First-principles data

crystal	space group	method	result
CdN₂Sn	Pmc2₁, #26	r²SCAN	G-modulus 50 GPa; tensile modulus 132 GPa
CeRhAl4Si2	P4/mmm	r²SCAN	calculated density 4.74 g/cc; E_hull (compound itself excluded from the hull) -51 meV/atom; atomization energy per atom 4.81 eV/atom; density of states at the Fermi energy 0.31 per eV per atom